First-principles data

tetragonal Zr2Ru5AlB2 (P4/mbm, #127) by DFT-r2SCAN -> mean Bader basin volume (Zr) 12.2 Å³, mean Bader basin volume (Ru) 17.4 Å³, mean Bader basin volume (Al) 6.2 Å³, mean Bader basin volume (B) 7.7 Å³
tetragonal Sr2AgAu4Ga3 (P-4m2, #115) by DFT-r2SCAN -> bulk modulus 76 GPa
alpha-EuB3O6 by DFT-r2SCAN (remark: elastically unstable) -> elastic constant (C46) 39.7 GPa
monoclinic Pd3Cu2Ag2 (C2/m, #12) by DFT-r2SCAN -> nearest neighbours (Cu–Cu) 2.50 Å, nearest neighbours (Pd–Cu) 2.61 Å, nearest neighbours (Cu–Ag) 2.67 Å
VS4At (P-1) by DFT-r2SCAN -> mean spins with what they induce (V) 0.49 μB
CrSbI6 (C2) by r2SCAN+U+rVV10 -> hole mass within layers 1.6 m_e, hole density of states mass 2.0 m_e, effective density of valence states at 300 K 7.2e+19 per cm³, distance to the next valence band of its spin 0.47 eV, distance to the valence top of the other spin 0.12 eV
tetragonal Ba2AgIn (P4/mmm, #123) by DFT-r2SCAN -> mean Bader charge (Ba) 1.12 e, mean Bader charge (Ag) -1.05 e, mean Bader charge (In) -1.18 e
tetragonal KCo2S2 (I4/mmm, #139) by DFT-r2SCAN -> elastic constant (C11) 124 GPa, elastic constant (C12) 30.4 GPa, elastic constant (C13) 25.4 GPa, elastic constant (C33) 77.2 GPa, elastic constant (C44) 22.7 GPa, elastic constant (C66) 31.8 GPa
orthorhombic CsMnPO3F3 (C2221, #20) by r2SCAN+U -> nearest neighbours (P–O) 1.50 Å, nearest neighbours (P–F) 1.56 Å, nearest neighbours (Mn–F) 1.80 Å, nearest neighbours (Cs–O) 3.03 Å, nearest neighbours (Cs–F) 3.11 Å
tetragonal SrZn2Al2 (I4/mmm, #139) by DFT-r2SCAN -> elastic constant (C11) 129 GPa, elastic constant (C12) 13.1 GPa, elastic constant (C13) 44.2 GPa, elastic constant (C33) 103 GPa, elastic constant (C44) 53.9 GPa, elastic constant (C66) 40.7 GPa
Sr2AuSi (P21/m) by DFT-r2SCAN -> colour CIELAB (L*) 71, colour CIELAB (a*) 5, colour CIELAB (b*) 10, colour CIELAB (C*) 11
rhombohedral FrBiS2 (R-3m, #166) by r2SCAN+rVV10 -> formation energy -0.89 eV/atom